DFT results

Compound & Symmetry & Theory & Density [g/cm³] & Energy above competing phases [meV/atom] & Cohesive energy [eV/atom] \\
\hline
Na6LiAl3Ge2O12 & P2/m & DFT (r2SCAN) & 4.06 & 49 & 4.88 \\